First-principles data

Q: What does DFT (r2SCAN) give for LaYRh (space group P21/c)?
A: The La 5d orbital occupancy per atom is 2.1, the normalized first moment of the occupied La 5d projected density of states about E_F is -2.02 eV, the La 4f orbital occupancy per atom is 0.2, the normalized first moment of the occupied La 4f projected density of states about E_F is -2.19 eV, the Y 4d orbital occupancy per atom is 1.7 and the normalized first moment of the occupied Y 4d projected density of states about E_F is -1.89 eV.

Task: estimate the DFT (r2SCAN) result for Zr2NiGe2 (space group C2/m).
Answer: Ge 4p orbital occupancy per atom 3.1 and normalized first moment of the occupied Ge 4p projected density of states about E_F -3.55 eV